DFT results

We ran MACE-MPA-0 (machine-learned potential) on V$_{2}$MoRh intermetallic (P4/mmm) and found that its formation energy per atom is -0.24 eV/atom.